Calculated properties

surface-hydroxylated m-HfO$_2$(-111) (2.3 OH_t and 2.3 OH_br per nm²), surface Hf atom (bonded to 6 O, and to Cl of the adsorbate; 1.6 Å below the adsorbate-free surface's top heavy atom; one of 2 alike) beside intact adsorbed HfCl4, coverage 0.76 × 10¹⁴ cm⁻² / HSE06 ΔSCF on r2SCAN+rVV10 geometries (remark: its lab check passed, but had no case like this; partly dissociated, with a bond stretched by over 18%; its calibration, in a metal, may not carry over; at best metastable, as a reacted form is lower; a bond of the surface opens; less sure for a transition metal in a compound) / Hf 4f7/2 BE (vs. E$_{vac}$ of the adsorbate-free surface, one-point calibration to experiment) 21.50 eV